{"formula": "Mo", "sg": "Im-3m, No. 229", "case": "Ru randomly substituted for Mo, 6.0 per 100 lattice sites, atoms at rest, averaged over directions", "xc": "PBEsol + Kubo-Greenwood", "residual resistivity ρ_0 [μΩ·cm]": 13.9, "specific residual resistivity of the defects ρ_0/c [μΩ cm per % of sites]": 2.3}
{"formula": "Rh", "sg": "Fm-3m, No. 225", "case": "Pd randomly substituted for Rh, 25.0 per 100 lattice sites, atoms at rest, averaged over directions", "xc": "LDA + Kubo-Greenwood on PBEsol geometries", "residual resistivity ρ_0 [μΩ·cm]": 12.9, "specific residual resistivity of the defects ρ_0/c [μΩ cm per % of sites]": 0.52}
{"formula": "W", "sg": "Im-3m, No. 229", "case": "Ge randomly substituted for W, 12.0 per 100 lattice sites, atoms at rest, averaged over directions", "xc": "LDA + Kubo-Greenwood on PBEsol geometries", "remark": "spin-orbit coupling, which is left out, would probably raise it", "residual resistivity ρ_0 [μΩ·cm]": 117, "specific residual resistivity of the defects ρ_0/c [μΩ cm per % of sites]": 9.8}
{"formula": "Al", "sg": "Fm-3m, No. 225", "case": "Zr randomly substituted for Al, 5.8 per 100 lattice sites, atoms at rest, averaged over directions", "xc": "LDA + Kubo-Greenwood on PBEsol geometries", "residual resistivity ρ_0 [μΩ·cm]": 33.5, "specific residual resistivity of the defects ρ_0/c [μΩ cm per % of sites]": 5.8}
{"formula": "VSi2 in the amorphous state", "case": "melt-quenched, begun with parallel moments, atoms at rest, two spin channels in parallel", "xc": "LDA + Kubo-Greenwood on PBEsol geometries", "remark": "the same calculation in PBEsol missed its lab check on glasses; spin mixing could raise it; such Si-rich glasses come out far too low; not fully relaxed; a learned potential made the glass", "residual resistivity [μΩ·cm]": 198}
{"formula": "NiSi2", "sg": "Fm-3m", "case": "randomly placed Al atoms on Si sites, 2.9 per 100 lattice sites, or 4% of the Si sites, atoms at rest, averaged over directions", "xc": "r²SCAN + Kubo-Greenwood on PBEsol geometries", "remark": "the extrapolation to zero broadening is over 20% unsure; may be somewhat high, as the method gives the perfect crystal a resistivity too", "residual resistivity ρ_0 [μΩ·cm]": 5.6, "specific residual resistivity of the defects ρ_0/c [μΩ cm per % of sites]": 1.9}
{"formula": "PtAl2", "sg": "Fm-3m, No. 225", "case": "vacancies created by randomly removing Pt atoms, 5.8 per 100 lattice sites, or 17% of the Pt sites, atoms at rest, averaged over directions", "xc": "PBEsol + Kubo-Greenwood", "remark": "spin-orbit coupling, which is left out, would probably raise it", "residual resistivity ρ_0 [μΩ·cm]": 26.7, "specific residual resistivity of the defects ρ_0/c [μΩ cm per % of sites]": 4.6}
{"formula": "Cu", "sg": "Fm-3m, No. 225", "case": "F randomly substituted for Cu, 5.8 per 100 lattice sites, atoms at rest, averaged over directions", "xc": "r²SCAN + Kubo-Greenwood on PBEsol geometries", "remark": "many defects may have changed form on relaxing", "residual resistivity ρ_0 [μΩ·cm]": 28.9, "specific residual resistivity of the defects ρ_0/c [μΩ cm per % of sites]": 5.0}
{"formula": "CuAl2", "sg": "I4/mcm, No. 140", "case": "Ti randomly substituted for Al, 6.2 per 100 lattice sites, or 9% of the Al sites, atoms at rest, averaged over directions", "xc": "r²SCAN + Kubo-Greenwood on PBEsol geometries", "residual resistivity ρ_0 [μΩ·cm]": 64.3, "specific residual resistivity of the defects ρ_0/c [μΩ cm per % of sites]": 10}
{"formula": "Ru", "sg": "P6_3/mmc, No. 194", "case": "Rh randomly substituted for Ru, 25.0 per 100 lattice sites, atoms at rest, averaged over directions", "xc": "r²SCAN + Kubo-Greenwood on PBEsol geometries", "residual resistivity ρ_0 [μΩ·cm]": 10.1, "specific residual resistivity of the defects ρ_0/c [μΩ cm per % of sites]": 0.40}
{"formula": "Ru65Ta35 in the amorphous state", "case": "melt-quenched, atoms at rest", "xc": "LDA + Kubo-Greenwood on PBEsol geometries", "remark": "the same calculation in r2SCAN missed its lab check on glasses; a learned potential made the glass", "residual resistivity [μΩ·cm]": 129}
{"formula": "TiSi2", "sg": "Fddd, No. 70", "case": "F randomly substituted for Si, 11.9 per 100 lattice sites, or 18% of the Si sites, atoms at rest, averaged over directions", "xc": "PBEsol + Kubo-Greenwood", "remark": "the lattice partly rebuilt itself on relaxing", "residual resistivity ρ_0 [μΩ·cm]": 182, "specific residual resistivity of the defects ρ_0/c [μΩ cm per % of sites]": 15}